DFT results

## one Ca atom on free-standing single-layer h-BN with a one-ring hole of six atoms, mono-H-terminated at its 6 rim atoms, in its adsorbed configuration
r2SCAN+rVV10 results
remark: this method missed its lab check
normal distance to the central plane of the 2D layer: 2.62 Å

## LaPd3S4 in Pm-3n, r2SCAN structure
r2SCAN results
ballistic-limit conductance per cross-sectional area, current crossing the (001) plane: 0.236 ×10¹⁵ S/m²
ballistic-limit conductance per cross-sectional area, current crossing the (110) plane: 0.262 ×10¹⁵ S/m²
ballistic-limit conductance per cross-sectional area, current crossing the (111) plane: 0.276 ×10¹⁵ S/m²

## amorphous SiO2 on β-Ga2O3(-201), O atom (bonded to 3 Ga at 1.81 to 1.94 Å; 1.7 Å into the β-Ga2O3 from the interface) in a stack
PBEsol ΔSCF on HSE06 geometries results
remark: atoms' shifts narrowly missed their lab check; one small model of the interface
ΔEB(O 1s) relative to the average inside β-Ga₂O₃: -0.26 eV
initial-state part of the O 1s shift (relative to the mean line inside the β-Ga2O3): -0.46 eV
final-state (screening) part of the O 1s shift (relative to the mean line inside the β-Ga2O3): 0.20 eV

## Hf(OEt)4 adsorbed on Mo(110), with half a layer of O in threefold hollows (2×1), coverage 0.55 per nm², intact
r2SCAN+rVV10 results
shortest O(adsorbate)-Mo(surface) bond length: 2.18 Å
shortest Hf(adsorbate)-O(surface) bond length: 2.21 Å
largest change in d(Hf–O) from the free to the adsorbed molecule: 0.283 Å
largest change in d(C–O) from the free to the adsorbed molecule: 0.064 Å

## CH₂CHC(O)CHCCHC* dissociation into CH₂CHCO* and CHCCHC* on Rh(111)
r2SCAN+rVV10//rev-vdW-DF2 results
remark: not checked against measurements; the slab's lower magnetic state isn't used
reaction energy with each species adsorbed separately: 0.26 eV

## dissociation of adsorbed hfac into CF₃C(O)CC(CF₃)O* and H* on Ir(211), hfac: hexafluoroacetylacetonate
harmonic transition-state theory on r2SCAN+rVV10//rev-vdW-DF2 results
remark: the same calculation in rev-vdW-DF2 missed its lab check on barriers
lg(k_fwd/s⁻¹) at 200 °C: 5.4
lg(k_fwd/s⁻¹) at 300 °C: 6.7
lg(k_fwd/s⁻¹) at 400 °C: 7.7
300 °C reverse rate constant per site at unit coverages, log10(k/s⁻¹): 3.2

## gas-phase dissociative ionization e⁻ + SiH2Ph → SiHPh⁺ + H + 2 e⁻
CCSD(T)//ωB97X-D3(BJ) results
remark: not checked against measurements
Eth (thermochemical, 0 K): 10.72 eV

## silanol-terminated SiO₂ (α-cristobalite, (101) face) with 4.9 single ≡Si–OH sites per nm², C atom (in C9H24HfN3O3; bonded to H, N, C and O) of the adsorbed product of the step O-Hf(NEtMe)3* + O3 → O-Hf(NEtMe)2(NMeCHMe-OOOH)* (earlier: Hf(NEtMe)4 binds at O-H and loses NEtMe as HNEtMe), adsorption density 0.61 nm⁻²
r2SCAN+rVV10 results
remark: the product may have lower forms
d(C–H): 1.10 Å
d(C–N): 1.40 Å
carbon–carbon bond length: 1.51 Å
d(C–O): 1.52 Å
vertical position with respect to the top non-H surface atom prior to adsorption: 1.7 Å

## interstitial N at the coincidence interface of C54 TiSi2(001) with Ta-terminated WC-type TaN(0001), one solute in every 1.38 nm², 7:19 surface cells coincident, 4.2° twist, TaN lattice strained by -1.2% and -1.8%, axes ordered from a (shortest) to c (longest)
PBEsol results
remark: the same calculation in r2SCAN missed its lab check; an idealized interface, with no sites tried inside the TaN; the conductor would break within itself first
ΔW_sep per solute atom (Rice-Wang), solute on the TiSi₂ fracture surface, negative for embrittlement: 0.01 eV

## HfSiO4 in I41/amd, N on O's site next to interstitial H, charge -1, spin 1/2, about C1 symmetry, nucleus: O with 1 Si at 1.61 Å and 2 Hf at 2.18 to 2.19 Å, 2.19 Å from the atom with the most spin
r2SCAN on HSE06 geometries results
remark: this charge is never the stable one
spin density integrated over the atom's Voronoi cell: 0.033 electrons

## bare Ru(0001), reaction [C6H15O3Si]* + Hf(OtBu)4 → OtBu* + [C6H15O3Si]Hf(OtBu)3* (Hf(OtBu)4 = tetrakis(tert-butoxo)hafnium) at a full inhibitor layer of trimethoxy(propyl)silane (bound by Si(nPr)(OMe)3 → SiC6H15O3* + ½ H2; 1.9 per nm²), less one molecule per cell,, 1.57 nm² cell
r2SCAN+rVV10 results
remark: not checked against measurements; an unconfirmed saddle
transition-state energy relative to the separated reactants: 1.05 eV
Ea from the adsorbed state: 2.31 eV

## non-crystalline Ga₂O₃, Ga atom (neighbours O at 1.82, 1.84, 1.84 and 1.87 Å; nearest metal Ga at 3.06 Å; 4.54 Å from the defect) at an O vacancy (charge +1; the missing O was bonded to 3 Ga; nearest metals Ga at 1.7 Å, Ga at 2.5 Å, Ga at 2.6 Å, Ga at 3.6 Å and Ga at 3.6 Å)
LAK on r2SCAN geometries results
remark: a learned potential made the glass; this form is never the stable one in HSE06
s-channel spin population in the atom's projector augmented-wave sphere: 0.002 electrons
p contribution to the atom's net spin in its projector augmented-wave (PAW) sphere: 0.002 electrons
on-site d spin population (PAW sphere): 0.001 electrons